Simulation summary

Task: estimate the GGA-PBEsol result for SrPtZnGa (space group R3m).
Answer: frequency of the lowest Γ-point optical mode (negative values denote imaginary frequencies) 76.29 cm^-1

Q: What does SevenNet-l3i5 (machine-learned potential) give for ZrSiC2 (space group R3m)?
A: The frequency of the lowest Γ-point optical mode (negative values denote imaginary frequencies) is 148.3 cm^-1.

Task: estimate the GGA-PBEsol result for Hf4NbC3N2 (space group Imm2).
Answer: frequency of the lowest Γ-point optical mode (negative values denote imaginary frequencies) 98.08 cm^-1

Q: What does PET-MAD-S 1.6 (machine-learned potential) give for MgPbSSe (space group R3m)?
A: The frequency of the lowest Γ-point optical mode (negative values denote imaginary frequencies) is 68.65 cm^-1.

Q: What does GGA-PBE give for ordered Mg0.5Cd0.25Zn0.25O (space group P3m1)?
A: The frequency of the lowest Γ-point optical mode (negative values denote imaginary frequencies) is 55.14 cm^-1.

Q: What does Stillinger-Weber (force field) give for Cd4HgTe5 (space group I-4)?
A: The frequency of the lowest Γ-point optical mode (negative values denote imaginary frequencies) is 63.84 cm^-1.

Task: estimate the DFT-LDA result for InAlO3 (space group R3c).
Answer: frequency of the lowest Γ-point optical mode (negative values denote imaginary frequencies) 150.0 cm^-1 and orientationally averaged electronic relative permittivity ε_r,∞ 4.132

Task: estimate the PET-MAD-S 1.6+D3(BJ) (machine-learned potential) result for Bi2Sb4Se6Te3 (space group C2/m).
Answer: frequency of the lowest Γ-point optical mode (negative values denote imaginary frequencies) 42.29 cm^-1

Task: estimate the PET-OMAD-S (machine-learned potential) result for Si3GeSn2 (space group Imm2).
Answer: frequency of the lowest Γ-point optical mode (negative values denote imaginary frequencies) 54.43 cm^-1

Q: What does PET-OMat-S (machine-learned potential) give for TiCrSb2 (space group P-3m1)?
A: The frequency of the lowest Γ-point optical mode (negative values denote imaginary frequencies) is 130.7 cm^-1.

Task: estimate the MACE-MPA-0 (machine-learned potential) result for Zr2PtNi (space group P21/m).
Answer: frequency of the lowest Γ-point optical mode (negative values denote imaginary frequencies) 60.50 cm^-1

Task: estimate the GGA-PBEsol result for CoNiGeSi (space group Pmc21).
Answer: frequency of the lowest Γ-point optical mode (negative values denote imaginary frequencies) 126.2 cm^-1